compound; space group; case; theory; remark; result
zinc blende GaN with Zn on 25% of the cation sites and Hf on 25% of the cation sites; -; stress-free, one quasi-random Ga24Zn12Hf12N48 cell; DFT-LDA; not checked against measurements; a lattice parameter 4.579 Å
otherwise H-covered Si(110); -; "reaction SiH3* + H* → SiH2* + H2(g) (elimination from an adsorbed fragment; the group's H leaves with the other site's H) at two bonded surface atoms (Si-SiH3 and Si-H), 1.25 nm² cell"; HSE06-D3(BJ)//r2SCAN+rVV10; not checked against measurements; ΔE_rxn (separated products, best site found) 1.71 eV
tetragonal hafnium silicate; I4_1/amd; point defect V_{Si}, net magnetization 2 μB (q = -2), 1 μB (q = -3); HSE06 hybrid DFT; "one charge is never the lowest (negative U); the spin is unsure; such values missed their lab check"; "energy released on relaxing charge state -2 from the equilibrium geometry of charge state -3 to its own 1.44 eV; mean number of phonons emitted (Huang–Rhys factor) on relaxing in charge state -2 from the charge -3 geometry 52; ħΩ (charge -2, -2/-3 configuration coordinate) 23 meV; energy released on relaxing charge state -3 from the equilibrium geometry of charge state -2 to its own 1.47 eV; mean number of phonons emitted (Huang–Rhys factor) on relaxing in charge state -3 from the charge -2 geometry 54; ħΩ (charge -3, -2/-3 configuration coordinate) 23 meV"
reaction Ti(N(CH3)2)3Cp(g) + 8 Al(CH3)2Cl(g) + 9/2 H2(g) → Al3Ti(s) + AlCp(g) + 4 Al(CH3)Cl2(g) + 3 CH3NCH2(g) + 12 CH4(g); -; -; optB88-vdW//rev-vdW-DF2; this method missed its lab check, putting depositions too far uphill; "electronic energy of reaction -1.47 eV; free energy change of the reaction at 200 °C, 1 bar of each gas -4.07 eV; free energy change of the reaction at 300 °C, 1 bar of each gas -4.69 eV; free energy change of the reaction at 400 °C, 1 bar of each gas -5.28 eV"